Calculated properties

Formula; Symmetry; Theory; Heat of formation [eV/atom]
KP7; Pbcm; r2SCAN+rVV10; -0.22
cubic ScZrMo4; F-43m; r²SCAN; -0.06
orthorhombic NdRhGe; Pnma; r²SCAN; -0.96
tetragonal Ba2MgAu4In3; P-4m2; r²SCAN; -0.64
rhombohedral BaNi6Al12; R-3m; r²SCAN; -0.48
orthorhombic La2CoNi; Amm2; r²SCAN; -0.08
triclinic Li5Cu(PO4)(P2O7); P-1; r2SCAN+U; -2.42
hexagonal Ag2Au6Si; P-62m; r²SCAN; 0.02
pyrochlore Hg2Mn2SF6; -; r2SCAN+U; -2.16
monoclinic RbHf2Br9; P2/c; r2SCAN+rVV10; -1.68
Cs2K2HgBi2; R-3m; r2SCAN+rVV10; -0.49
monoclinic Ba5YO6; C2/m; r²SCAN; -2.85
orthorhombic Cs2AuPS4; Pbcm; r2SCAN+rVV10; -0.94
C7H9BrClNO4; P-1; r2SCAN+rVV10; -0.15
IrAlSi; Amm2; r²SCAN; -0.66
trigonal PaRu3Ga2; P-3m1; r²SCAN; -0.53
tetragonal UGeSe; I4/mmm; r²SCAN; -1.07
triclinic C19H13ClF2N2O2; P-1; r2SCAN+rVV10; -0.20
La4PtTeSe2; P2/m; r2SCAN+rVV10; -1.85
tetragonal Sr2Ir3ZnSb4; P-4m2; r²SCAN; -0.56
Rb2TlVI6; R-3; r2SCAN+U+rVV10; -1.03
tetragonal PbAcInCl6; P42nm; r2SCAN+rVV10; -1.89
tetragonal Rb3Mn2Br5Cl2; I4/mmm; r2SCAN+U+rVV10; -1.72
monoclinic Cs2Pt(CN)4Br2; C2/c; r²SCAN; -0.30
monoclinic Li2AgReCl8; P2/m; r2SCAN+rVV10; -1.23
triclinic Mn3(SeO3)4; P-1; r2SCAN+U+rVV10; -1.29
monoclinic Fr2Sn3Te5; C2/m; r2SCAN+rVV10; -0.59
rhombohedral CuAsTeSe; R3m; r2SCAN+rVV10; 0.02
cubic Y4RhGa12; Im-3m; r²SCAN; -0.66
TbPd2Si2; I4/mmm; r²SCAN; -0.99
orthorhombic Mn5Co6Ru; Cmmm; r²SCAN; -0.11
monoclinic KTl2NiBr6; P21/c; r2SCAN+U+rVV10; -0.92